DFT results

Crystal	System	Method	Remark	Result
amorphous Al2O3 surface bearing 7.2 OH groups per nm²	reaction [C5H7O2]* + Mo(NtBu)2(NMe2)2 → NMe2* + [C5H7O2]Mo(NtBu)2(NMe2)* (Mo(NtBu)2(NMe2)2 = bis(tert-butylimido)bis(dimethylamido)molybdenum) at a full inhibitor layer of acetylacetone (enol) (bound by Hacac + OH* → C5H7O2* + H2O; 3.6 per nm²), less one molecule per cell,, A = 1.11 nm² per cell	r²SCAN+rVV10	not checked against measurements; one patch of a glass that a learned potential made; the slab has a lower form	reaction energy from the separated reactants to the adsorbed products 0.67 eV
bare a-InGaZnO4	C atom (bonded to O and Mo; one of 6 alike) of intact adsorbed Mo(CO)6, surface coverage 0.86 nm⁻²	r²SCAN on r²SCAN+rVV10 geometries	one small patch, and a learned potential made the glass	initial-state Bader charge of C (no core hole) 0.91 e; q_Bader(C) with the core hole (hole charge included) 0.40 e; increase in the adsorbate's Bader electron population with the core hole (an overestimate of the charge transfer) 0.10; spread of the C 1s initial-state shifts across like atoms (highest minus lowest) 0.42 eV